DFT results

Formula, Symmetry, Case, Method, Result, measured
ordered Cd0.5Zn0.5S, "Cm, #8", -, DFT-PBEsol, calculated band gap E_g 1.44 eV, -
Rh, Fm-3m, -, optB88-vdW, K_0 251 GPa, bulk modulus 276 GPa (fcc)
ordered In0.75Ga0.25Se, "P3m1, #156", "uniaxially strained by +2% along [1-100], zero transverse strain", PBE0@PBE, calculated band gap E_g 1.42 eV, -
BaCl2, "P-62m, #189", -, DFT (LDA), K_0 45 GPa, BaCl2 (Pnma): bulk modulus 47.2 GPa